Q: What does DD-RSH-CAM give for silver replacing gallium in wurtzite gallium(III) nitride?
A: The most positive stable charge is 1 e and the minimum stable charge state is -2 e.

Q: What does r²SCAN+rVV10 with HSE06 band edges give for gadolinium replacing boron in hexagonal boron nitride?
A: The most positive stable charge is 1 e and the minimum stable charge state is -1 e.

Task: estimate the DFT-HSE06 result for Na on In's site in wurtzite InN in P63mc (remark: a further charge may be stable; this method missed its lab check).
Answer: most positive stable charge 0.00 e and minimum stable charge state -1 e

Task: estimate the DD-RSH-CAM result for ruthenium replacing aluminum in CuAu-ordered Ga0.5Al0.5As in P-4m2, #115 (ordered alloy).
Answer: most positive stable charge 1 e and minimum stable charge state -2 e